ilmenite nickel titanate (transition: Néel) was studied in r²SCAN+U fit to orders, mean field, where its mean-field Néel temperature T_N from energy mapping equals 16 K.

Within DFT-r2SCAN, 2H-LiTaSe2 (P63/mmc) is found to have a ρ of 7.97 g cm⁻³, an E$_{hull}$ (compound itself excluded from the hull) of -8 meV per atom and an atomization energy per atom of 4.80 eV/atom.

hexagonal LiYSn (P$\bar{6}$2m, No. 189) was studied in DFT-r2SCAN, where its ρ equals 4.99 g cm⁻³, its E$_{hull}$ (compound itself excluded from the hull) equals 6 meV per atom, its atomization energy per atom equals 3.75 eV/atom and its total density of states (TDOS) at E$_F$ equals 0.09 per eV per atom.

tetragonal Ti$_2$VH$_6$ (I4/mmm, No. 139) was studied in DFT-PBE, where its cell volume per atom equals 6.9 Å³/atom.

Within r²SCAN+rVV10, orthorhombic TaWTe$_4$ (Pmn2$_1$, No. 31) is found to have a formation energy of -0.26 eV/atom.

Within DFT-r2SCAN, rhombohedral K$_2$Cu$_3$ScO$_6$ (R$\bar{3}$m, No. 166) is found to have a formation energy of -1.59 eV/atom.

Within DFT-HSE06, orthorhombic thallium chloride (TlCl) (Cmcm, No. 63) is found to have a calculated minimum direct band gap of 3.19 eV. In experiments on TlCl (CsCl structure, Pm-3m), the smallest direct gap is 3.41 eV (4.2 K, X6+ to X6-).

Within r²SCAN+rVV10, monoclinic In$_2$HfI$_6$ (P2$_1$/c, No. 14) is found to have a net spin moment of 0.00 Bohr magnetons per atom.

cubic RbBeVO$_4$ (F$\bar{4}$3m, No. 216) was studied in DFT-HSE06, where its calculated VBM–CBM gap equals 4.91 eV.

Within DFT-r2SCAN, normal spinel magnesium indium oxide is found to have a formation energy of -2.13 eV/atom.

Within DFT-r2SCAN, tetragonal RbPoF$_5$ (I4mm, No. 107) is found to have a cell volume per atom of 32.2 Å³/atom.

tetragonal Pa$_2$VO$_6$ (P4$_2$/mnm, No. 136) was studied in r²SCAN+rVV10, where its average potential for lithium uptake down to 0.05 V equals 0.36 V, its capacity for lithium uptake on discharge to 0.05 V equals 528 mAh/g and its volume change on Li uptake down to 0.05 V equals 61 %.